Calculated properties

4H-SiC, Si self-interstitial (Si_i), 4H polytype, charge -1, spin 1/2, about C1 symmetry, nucleus: Si with 2 C at 1.79 to 1.85 Å and 3 Si at 2.04 to 2.48 Å, part of the defect and with the most spin; DFT-HSE06 (remark: this charge is never the stable one; the isotropic part lacks core polarization); eigenvalue of A(²⁹Si) closest to zero: -147 MHz; ²⁹Si hyperfine parameter A2 (principal values ordered by magnitude): -147 MHz; ²⁹Si HF tensor principal value Aii (largest in magnitude): -315 MHz
Si, single vacancy neighboring a single vacancy (VSi–VSi), charge -1, spin 1/2, about Cs symmetry, nucleus: Si with 4 Si at 2.36 Å, 9.69 Å from the atom with the most spin; DFT-HSE06 (remark: the ground state is unsure; may not be the lowest state of this charge; may be spin-contaminated; not the lowest state that a search found; the isotropic part lacks core polarization); eigenvalue of A(²⁹Si) closest to zero: 19.8 MHz; ²⁹Si hyperfine parameter A2 (principal values ordered by magnitude): 20.8 MHz; ²⁹Si HF tensor principal value Aii (largest in magnitude): 32.6 MHz
α-quartz SiO2 (P3221), substitutional As on the Si site neighboring a Si-site vacancy (AsSi–VSi), charge 0, spin 1/2, about C1 symmetry, nucleus: Si with 4 O at 1.60 to 1.69 Å, 2.44 Å from the atom with the most spin; DFT-HSE06 (remark: the isotropic part lacks core polarization); eigenvalue of A(²⁹Si) closest to zero: 8.31 MHz; ²⁹Si hyperfine parameter A2 (principal values ordered by magnitude): 9.52 MHz; ²⁹Si HF tensor principal value Aii (largest in magnitude): 11.1 MHz
beta-Si3N4 (P63/m), As on N's site, charge -3, spin 1/2, on the N site with 3 Si at a mean 1.74 Å, about C1 symmetry, nucleus: Si with 4 N at 1.71 to 1.75 Å, 3.44 Å from the atom with the most spin; DFT-HSE06 (remark: this charge is never the stable one; the isotropic part lacks core polarization); eigenvalue of A(²⁹Si) closest to zero: -11.1 MHz; ²⁹Si hyperfine parameter A2 (principal values ordered by magnitude): -11.3 MHz; ²⁹Si HF tensor principal value Aii (largest in magnitude): -14.7 MHz